Simulation summary

one-shot HSE06 on r²SCAN+rVV10 orbitals and geometries predicts that a free-standing Hf0.5Zr0.5O2 slab (parent phase: monoclinic P21/c, orientation: (001), cation layers: 5) (plane-by-plane Hf/Zr ordering, uncovered surfaces) (remark: not checked against measurements; the k-mesh can miss a band edge) has a depth of the bulk conduction band minimum below the higher of the two surface vacuum levels of 2.95 eV and a depth of the bulk conduction band minimum below vacuum on the lower-vacuum-level side of 2.89 eV. one-shot HSE06 on r²SCAN+rVV10 orbitals and geometries gives a Pca2_1 HfO2 (010) slab in vacuum (2 cation layers) (bulk P along [001], H2O surface density of 2 per 26 Å² on each of the two faces) (remark: not checked against measurements; sensitive to the arrangement of H; the k-mesh can miss a band edge) a depth of the bulk conduction band minimum below the mean vacuum level of the two faces of 1.52 eV. one-shot HSE06 on r²SCAN+rVV10 orbitals and geometries gives a freestanding (101)-oriented tetragonal ZrO2 (P42/nmc) thin film with a thickness of 5 cation layers (indices for (a, b, c) = (3.6, 3.6, 5.2) Å, 3 NH3(ads) per 45 Å² on each side) (remark: not checked against measurements; it may have no barrier to the lower form; sensitive to the arrangement of H; only metastable; the k-mesh can miss a band edge) a depth of the bulk conduction band minimum below the mean vacuum level of the two faces of 0.48 eV.